crystal & case & theory & remark & result \\
\hline
oxygen-deficient ferroelectric o-phase HfO2 (Pca2_1), uncompensated, O-site vacancy fraction 1.56% & (001) film at -2% biaxial strain, Hf32O63 cell, uniform polarization reversal with oxygen crossing the cation planes, through Pbcm & HSE06 on r2SCAN+rVV10 geometries & not checked against measurements & ΔEsw (switching barrier) 159.6 meV per formula unit \\
wurtzite-type GaN with zinc substituted on 16.7% and titanium on 16.7% of the cation sites & stress-free, one quasi-random Ga32Zn8Ti8N48 cell, uniform polarization reversal through the layered hexagonal structure & HSE06 on r2SCAN+rVV10 geometries & not checked against measurements & ΔEsw (switching barrier) 312.6 meV per formula unit \\
polar orthorhombic (Pca21) HfO2 & (111) film at +1% biaxial strain, uniform polarization reversal through the tetragonal structure & HSE06 on r2SCAN+rVV10 geometries & not checked against measurements & ΔEsw (switching barrier) 78.4 meV per formula unit \\
Mg-substituted polar orthorhombic ZrO2 with Mg on 3.12% of cation sites and 1.56% of the O sites vacant to compensate it & (111) film at -3% biaxial strain, one quasi-random Zr31MgO63 cell, uniform polarization reversal with oxygen crossing the cation planes, through Pbcm & HSE06 on r2SCAN+rVV10 geometries & not checked against measurements & ΔEsw (switching barrier) 132.1 meV per formula unit \\
cation–anion codoped Pca2₁ ZrO2 (Ta on 3.12% of cation sites, N on 1.56% of anion sites) & stress-free, one quasi-random Zr31TaO63N cell, uniform polarization reversal with oxygen crossing the cation planes, through Pbcm & LDA & not checked against measurements & ΔEsw (switching barrier) 129.9 meV per formula unit; energy difference between the reversed and initial states at fixed dopant positions 2.9 meV per formula unit; Ps along c (ΔP/2) 66.1 μC cm⁻² \\
polar orthorhombic ZrO2 (space group 29) with a cation-site Ce fraction of 3.12% & stress-free, one quasi-random Zr31CeO64 cell, lowest unconstrained path found for polarization reversal in 32 formula units & r2SCAN & not checked against measurements & ΔEsw (switching barrier) 35.3 meV per formula unit \\
Pca2₁ HfO2 with Lu on 6.25% and Nb on 6.25% of the cation sites & stress-free, one quasi-random Hf28Lu2Nb2O64 cell, uniform polarization reversal through the tetragonal structure & HSE06 on r2SCAN+rVV10 geometries & not checked against measurements & ΔEsw (switching barrier) 63.3 meV per formula unit \\
Sc-substituted polar orthorhombic ZrO2 with Sc on 6.25% of cation sites and 1.56% of the O sites vacant to compensate it & (111) film at +1% biaxial strain, one quasi-random Zr30Sc2O63 cell, uniform polarization reversal through the tetragonal structure & HSE06 on r2SCAN+rVV10 geometries & not checked against measurements & ΔEsw (switching barrier) 29.6 meV per formula unit \\